Simulation summary

At the DFT (r2SCAN) level, Al2In3P5(0 1 0) surface (space group C2/m) (thickness t = 3.7 Å) shows a γ_surf of 0.52 J/m^2.